(001) Pb2SrF6 surface (space group Immm), slab thickness = 6.2 Å by r²SCAN+rVV10+SOC => electron affinity (EA) 2.32 eV
(010) Cd2MgSTe2 surface (space group Imm2), slab thickness = 19.9 Å by HISS => electron affinity (EA) 3.85 eV
(010) HgRbF2Br surface (space group P21/m), slab thickness = 9.7 Å by PBEsol => electron affinity (EA) 3.74 eV
LiAlO2 (space group I41/amd), (110) surface, 8.2 Å film by PBEsol => electron affinity (EA) 2.11 eV
RbNaTlBi, (11-20) film, about 11 Å thick (on the ordered crystal's own axes), with In for the outermost Na by r2SCAN => electron affinity (EA) 3.05 eV
GeO2, (001) film, about 10 Å thick by SCAN+rVV10 => electron affinity (EA) 5.56 eV
PbO (space group P63mc), 2D form, 1L by LDA => electron affinity (EA) 2.57 eV
TiHfS4 (space group C2/m), 2D form, 3-layer slab by LDA => electron affinity (EA) 5.94 eV
(11-20) InScSe2 surface (space group R3m), slab thickness = 3.8 Å by HISS+SOC => electron affinity (EA) 3.22 eV
(010) CdMgS2 surface (space group Pna21), slab thickness = 8.1 Å by PBEsol => electron affinity (EA) 3.83 eV
Hf3TiSe8 (space group P2/m), sheet, 2 layers by HSEsol (remark: doubtful: this k-mesh is coarse for a metal) => electron affinity (EA) 5.16 eV
HgSe (space group Pnma), 2D form, 2-layer slab by HISS => electron affinity (EA) 4.21 eV
(11-20) Zn4SSe3 surface (space group P3m1), slab thickness = 7.9 Å by HISS => electron affinity (EA) 3.19 eV
(11-20) Zn3CdMgTe5 surface (space group R3m), slab thickness = 6.6 Å by HSE06 => electron affinity (EA) 3.33 eV
(010) Ga2InAs2Sb surface (space group Cm), slab thickness = 8.4 Å by PBEsol => electron affinity (EA) 3.96 eV
AgZnGaSe3 (space group Cm), (010) surface, 10.0 Å film by HSE06 => electron affinity (EA) 3.88 eV
Sb2S3 (space group P21/c), 2D form, 4-layer slab by rVV10 => electron affinity (EA) 4.34 eV
In2Te3, Al_In (site 1 of 2) in a sheet, on 1 of 14 sublattice sites by PBEsol => electron affinity (EA) 3.87 eV
InGa4NAs4 (space group Cm), (010) surface, 7.8 Å film by HISS+SOC => electron affinity (EA) 3.65 eV
(010) ZnMgS2 surface (space group Pnma), slab thickness = 3.7 Å by PBEsol (remark: doubtful: the cells may differ in a second way, such as a distortion that only some of them made, so their differences needn't come from the stated change) => electron affinity (EA) 3.23 eV
ZnSn2O3 (space group Pmmn), 2D form, 2-layer slab by rVV10 => electron affinity (EA) 3.11 eV
In3SeF7, Cl substituting for F (site 1 of 3) in a sheet, 1 in 21 by r2SCAN (remark: doubtful) => electron affinity (EA) 4.16 eV
Ti2ZrSe6 (space group C2/m), 2D form, 2-layer slab by r²SCAN+D3(BJ)-ATM => electron affinity (EA) 5.47 eV
(110) Fr2Se surface (space group Fm-3m), slab thickness = 8.9 Å by r2SCAN => electron affinity (EA) 1.66 eV
(100) SnZrO4 surface (space group I-4m2), slab thickness = 9.9 Å by LDA => electron affinity (EA) 4.34 eV
(010) AlGaN2 surface (space group Cm), slab thickness = 4.7 Å by r2SCAN => electron affinity (EA) 3.61 eV
Sr2OsH6 (space group Fm-3m), (110) surface, 8.0 Å film by HSE06 => electron affinity (EA) 1.95 eV
(010) BaC2 surface (space group C2/c), slab thickness = 7.1 Å by PBEsol (remark: doubtful: the cells may differ in a second way, such as a distortion that only some of them made, so their differences needn't come from the stated change) => electron affinity (EA) 2.23 eV
ScBr2I (space group C2/m), 2D form, 2-layer slab by HISS => electron affinity (EA) 3.59 eV
W2S2SeTe (space group Cm), 2D form, 2-layer slab by MS-B86bl (remark: doubtful) => electron affinity (EA) 4.84 eV
La3NPBi (space group P21/m), (010) surface, 8.6 Å film by HSE06 => electron affinity (EA) 2.20 eV
Zr3S3Se2Te (space group Cm), 2D form, 2-layer slab by HSE06+D3 (remark: doubtful) => electron affinity (EA) 4.96 eV